DFT results

Within PBEsol, matlockite-type BaFCl (+2.4% [001]/[110] shear strain) is found to have a total energy per atom referenced to zero strain of 0.832 meV/atom and a shear stress of 0.494 GPa.

Within PBEsol, tetragonal Ag1 Al1 Se4 Si1 [I-4] (uniaxial ε_[001] = +2%, ε⊥ = 0) is found to have a total energy per atom referenced to zero strain of 1.630 meV/atom and a uniaxial stress (tension positive) of 1.092 GPa.

rhombohedral Ca1 In2 O6 Sn1 [R3] ((10-10) in-plane biaxial strain of +0.75%) was studied in MACE-MPA-0 (machine-learned potential), where its total energy per atom referenced to zero strain equals 0.980 meV/atom and its mean in-plane stress (negative in compression) equals 1.540 GPa.

trigonal Al1 As2 Ga1 [P3m1] ((0001) in-plane biaxial strain of +1%) was studied in r2SCAN, where its total energy per atom referenced to zero strain equals 2.370 meV/atom and its mean in-plane stress (negative in compression) equals 1.693 GPa.

cinnabar-type CdTe ((10-10) in-plane biaxial strain of +1.2%) was studied in Stillinger-Weber (force field), where its total energy per atom referenced to zero strain equals 1.068 meV/atom and its mean in-plane stress (negative in compression) equals 0.456 GPa.

monoclinic Pb3 S1 Se1 Te2 Zn1 [Pm] (uniaxial strain ∥ [001]: -2.4%) was studied in r2SCAN, where its total energy per atom referenced to zero strain equals 1.553 meV/atom and its uniaxial stress (tension positive) equals -0.662 GPa.

rhombohedral Al1 In1 N2 [R-3m] ((11-20) in-plane biaxial strain of -0.8%) was studied in r2SCAN, where its total energy per atom referenced to zero strain equals 2.250 meV/atom and its mean in-plane stress (negative in compression) equals -4.089 GPa.

trigonal C1 Cr1 Ta1 [P3m1] (under biaxial strain of +1.5% in the (11-20) plane, other dimensions fixed) was studied in PET-OMat-S (machine-learned potential), where its total energy per atom referenced to zero strain equals 9.096 meV/atom and its mean in-plane stress (negative in compression) equals 7.592 GPa.

tetragonal At3 Ga2 [I4_1/amd] ((110) in-plane biaxial strain of +1.5%) was studied in PBEsol, where its total energy per atom referenced to zero strain equals 1.542 meV/atom and its mean in-plane stress (negative in compression) equals 0.459 GPa.

Cu2HgSnTe4 [I-42m] (+2.25% biaxial strain in the (001) plane, other dimensions held) was studied in LDA, where its total energy per atom referenced to zero strain equals 9.979 meV/atom and its mean in-plane stress (negative in compression) equals 2.475 GPa.

rhombohedral In4 S1 Se3 [R3m] (uniaxial strain ∥ [11-20]: +1%) was studied in r²SCAN+D3(BJ)-ATM, where its total energy per atom referenced to zero strain equals 0.545 meV/atom and its uniaxial stress (tension positive) equals 0.598 GPa.

orthorhombic Cd5 Mg1 Te6 [C222] (+4.5% [010]/[001] shear strain) was studied in SevenNet-l3i5 (machine-learned potential), where its total energy per atom referenced to zero strain equals 3.701 meV/atom and its shear stress equals 0.733 GPa.

Within PET-OMAD-S (machine-learned potential), tetragonal In5 P4 Sb1 [I-4m2] ((001) in-plane biaxial strain of -1%) is found to have a total energy per atom referenced to zero strain of 1.305 meV/atom and a mean in-plane stress (negative in compression) of -0.772 GPa.

La2SeF2Cl2 [R-3m] (-2.4% uniaxial strain along [1-100]) was studied in PET-MAD-S 1.6+D3(BJ) (machine-learned potential), where its total energy per atom referenced to zero strain equals 3.814 meV/atom and its uniaxial stress (tension positive) equals -2.348 GPa.

Mg6SO3Se2 [P1] (+1% biaxial strain in the (100) plane) was studied in PBEsol, where its total energy per atom referenced to zero strain equals 1.397 meV/atom and its mean in-plane stress (negative in compression) equals 1.294 GPa.

orthorhombic Au4 Cs2 K1 Rb1 Se4 [Imm2] (uniaxial ε_[100] = +2%, ε⊥ = 0) was studied in MACE-MPA-0 (machine-learned potential) (remark: doubtful: it relaxed to a cell whose proportions differ from the given one's by over 8%), where its total energy per atom referenced to zero strain equals 1.578 meV/atom and its uniaxial stress (tension positive) equals 0.635 GPa.

Within PBEsol+D3(BJ), tetragonal Hg2 S1 Te1 [P-4m2] ((001) in-plane biaxial strain of +1%) is found to have a total energy per atom referenced to zero strain of 0.607 meV/atom and a mean in-plane stress (negative in compression) of 0.376 GPa.

In2SbGaAlAs5 [Cm] (+4.5% uniaxial strain along [001]) was studied in SevenNet-0 (machine-learned potential), where its total energy per atom referenced to zero strain equals 6.347 meV/atom and its uniaxial stress (tension positive) equals 1.647 GPa.

trigonal As1 Ga6 P2 Sb3 [P3m1] (uniaxial strain ∥ [0001]: +3.6%) was studied in GAM, where its total energy per atom referenced to zero strain equals 10.54 meV/atom and its uniaxial stress (tension positive) equals 3.535 GPa.

Within PET-MAD-S 1.6 (machine-learned potential), EuGe2-type BaSi2 (+1.8% [0001]/[1-100] shear strain) is found to have a total energy per atom referenced to zero strain of 1.474 meV/atom and a shear stress of 0.924 GPa.

monoclinic Pt1 S1 Se1 [C2/m] ((100) in-plane biaxial strain of +2.4%) was studied in optPBE-vdW, where its total energy per atom referenced to zero strain equals 12.95 meV/atom and its mean in-plane stress (negative in compression) equals 3.806 GPa.

tetragonal Cd1 Hg3 Te4 [I-42m] (+2.25% [001]/[110] shear strain) was studied in r2SCAN, where its total energy per atom referenced to zero strain equals 1.079 meV/atom and its shear stress equals 0.442 GPa.

Within LDA, rhombohedral In2 O6 Zn3 [R3m] ((0001) in-plane biaxial strain of -1.5%) is found to have a total energy per atom referenced to zero strain of 5.568 meV/atom and a mean in-plane stress (negative in compression) of -4.828 GPa.

Within r2SCAN, SnSi3 [Pmmn] (-1.5% uniaxial strain along [010]) is found to have a total energy per atom referenced to zero strain of 2.288 meV/atom and a uniaxial stress (tension positive) of -2.101 GPa.

Within r2SCAN, GaAl3N3P [Cm] (-1.5% biaxial strain in the (010) plane) is found to have a total energy per atom referenced to zero strain of 5.521 meV/atom and a mean in-plane stress (negative in compression) of -4.636 GPa.

rhombohedral LiNbO3 [R3c] ((0001) in-plane biaxial strain of +1%) was studied in r2SCAN, where its total energy per atom referenced to zero strain equals 1.479 meV/atom and its mean in-plane stress (negative in compression) equals 2.197 GPa.

kesterite Cu2ZnSnSe4 [I-4] (+1.5% [110]/[001] shear strain) was studied in r2SCAN, where its total energy per atom referenced to zero strain equals 0.609 meV/atom and its shear stress equals 0.564 GPa.

Within MACE-MPA-0 (machine-learned potential), α-SnS [Pnma] ((001) in-plane biaxial strain of -3%) is found to have a total energy per atom referenced to zero strain of 4.645 meV/atom and a mean in-plane stress (negative in compression) of -1.020 GPa.

Si-III (+5.4% [001]/[110] shear strain) was studied in SCC-DFTB (tight binding), where its total energy per atom referenced to zero strain equals 8.614 meV/atom and its shear stress equals 2.779 GPa.

scheelite ScVO4 ((001) in-plane biaxial strain of +0.75%) was studied in WC, where its total energy per atom referenced to zero strain equals 1.199 meV/atom and its mean in-plane stress (negative in compression) equals 2.466 GPa.

Within MACE-MPA-0 (machine-learned potential), trigonal Cd3 Hg1 S2 Te2 [P3m1] (uniaxial strain ∥ [0001]: -1%) is found to have a total energy per atom referenced to zero strain of 0.482 meV/atom and a uniaxial stress (tension positive) of -0.486 GPa.

Within LDA, delafossite AgInO2 [R-3m] (+2.4% uniaxial strain along [1-100]) is found to have a total energy per atom referenced to zero strain of 3.305 meV/atom and a uniaxial stress (tension positive) of 3.074 GPa.